Simulation summary

We ran DFT (r2SCAN) on TaRhB (space group Cmcm) and found that its permittivity at 633 nm (ε1) is 4.1 and its permittivity at 633 nm (ε2) is 25.